Calculated properties

compound; functional; energy above the quartz form [kJ/mol per T]
SiO2-LAU at T = 235 K and p = 1 bar; PBE-D3(BJ); 11.5
AlPO4 with the CAN topology at 360 K and 3.6 bar; PBE-D3(BJ); 10.4